When the reactant complex of the gas-phase abstraction Rh(EtCp)(chd) + Br → Rh(cyclo[CH2CHCHCHCHCH])(EtCp) + HBr (doublet; chd: 1,3-cyclohexadiene) is calculated with ωB97X-D3(BJ), the distance between the C and H atoms whose bond is broken in the reaction is 1.10 Å, the bond order (Mayer) of the C–H bond broken on going from reactants to products is 0.91, the separation of the bromine and hydrogen atoms between which the reaction forms a bond is 2.66 Å and the Mayer bond order of the Br–H bond formed in the reaction is 0.00. When the reactant complex of the gas-phase abstraction Pt(MeCp)(CH3)3 + O → Pt(cyclo[C(CH2)CHCHCHCH])(CH3)3 + OH (on the triplet surface) is calculated with ωB97X-D3(BJ), the distance between the C and H atoms whose bond is broken in the reaction is 1.10 Å, the bond order (Mayer) of the C–H bond broken on going from reactants to products is 0.94, the separation of the oxygen and hydrogen atoms between which the reaction forms a bond is 2.44 Å and the Mayer bond order of the O–H bond formed in the reaction is 0.00. We ran ωB97X-D3(BJ) on the gas-phase abstraction Co(acac)2 + CH3 → Co(CH3C(O)CHC(CH2)O)(acac) + CH4 (acac: acetylacetonate) and found that its distance between the C and H atoms of the reacting bond in the first reactant is 1.10 Å, its Mayer bond order in reactant 1 of the C–H bond involved in the reaction is 0.95, its Hirshfeld stockholder charge of the first reactant's cobalt atom is 0.43 e and its q_Hirshfeld(C) at the reaction site in the first reactant is -0.12 e. When the reactant complex of the gas-phase abstraction Ru(EtCp)(dmpd) + F → Ru(CH3C(CH2)CHC(CH2)CH2)(EtCp) + HF (doublet; dmpd: 2,4-dimethylpentadienyl) is calculated with ωB97X-D3(BJ), the distance between the C and H atoms whose bond is broken in the reaction is 1.10 Å, the bond order (Mayer) of the C–H bond broken on going from reactants to products is 0.94, the separation of the fluorine and hydrogen atoms between which the reaction forms a bond is 2.24 Å and the Mayer bond order of the F–H bond formed in the reaction is 0.00. We ran ωB97X-D3(BJ) on the pre-reactive complex of the abstraction Zn(C2H5)2 + CH3 → Zn(C2H4)(C2H5) + CH4 in the gas phase (spin-1/2 state) and found that its distance between the C and H atoms whose bond is broken in the reaction is 1.10 Å, its bond order (Mayer) of the C–H bond broken on going from reactants to products is 0.97, its separation of the carbon and hydrogen atoms between which the reaction forms a bond is 2.96 Å and its Mayer bond order of the C–H bond formed in the reaction is 0.00. When the reactant complex of the gas-phase abstraction Ru(cod)(CO)3 + NH2 → Ru(cyclo[CH2CH2CHCHCH2CHCHCH])(CO)3 + NH3 (doublet; cod: 1,5-cyclooctadiene) is calculated with ωB97X-D3(BJ), the distance between the C and H atoms whose bond is broken in the reaction is 1.10 Å, the bond order (Mayer) of the C–H bond broken on going from reactants to products is 0.93, the separation of the nitrogen and hydrogen atoms between which the reaction forms a bond is 2.86 Å and the Mayer bond order of the N–H bond formed in the reaction is 0.00. We ran ωB97X-D3(BJ) on the transition state for the gas-phase abstraction reaction Ta(CH3)3Cl2 + OH → Ta(CH2)(CH3)2Cl2 + H2O (reaction path with 2S+1 = 2) and found that its r(C–H) for the bond being broken is 1.36 Å, its Mayer bond order of the breaking C–H bond is 0.48, its d(O–H) of the forming bond is 1.26 Å and its O–H Mayer bond order (forming bond) is 0.43.